First-principles data

- rhombohedral Sc-Ti-Re compound Sc2TiRe3 (R-3m): Ziman's formula (on r2SCAN's electron-phonon coupling, with PBEsol's spin-orbit correction) temperature coefficient of the phonon-limited resistivity at room temperature (r2SCAN, with any spin-orbit correction) 0.369 % per K
- rhombohedral Nd-Co-Os compound Nd2CoOs3 (R-3m): r2SCAN meta-GGA (remark: 4f moments left out) site magnetic moment (max.) 1.57 Bohr magnetons, magnetic polarization J 0.13 T, absolute value of the spin polarization at E_F 30 %, energy of the lowest non-ferromagnetic order relative to the ferromagnetic state 7 meV per magnetic atom
- tetragonal Mn7PdN2 (manganese palladium nitride) (P4/mmm): r2SCAN meta-GGA (remark: the magnetic order is undecided) magnetization M 1.01 μB per atom
- SrY4Mg5 (P4/mmm): r2SCAN meta-GGA (remark: the magnetic order is undecided) magnetization M 0.03 μB per atom
- tetragonal Ag2BeSiS4 (I-4): an optimally tuned hybrid with spin-orbit coupling theoretical band gap 3.89 eV
- monoclinic NbSbO5 (C2/c), temperature: 300: Boltzmann equation in PET-MAD, on a structure that the potential relaxed and DFT didn't mean frequency-normalised phonon linewidth at room temperature from MLIP-based Boltzmann transport 12.49 %
- tetragonal Ta-Mo compound TaMo4(1 2 1) (I4/m): r2SCAN meta-GGA work function 3.90 eV
- orthorhombic Ca3Cu4Si4 (calcium copper silicide) (Immm): r2SCAN meta-GGA atomic volume 17.2 Å³ per atom